Simulation summary

Bi1 Cr1 Mn1 S4 (P2/m); HSE06; calculated E_gap: 0.00 eV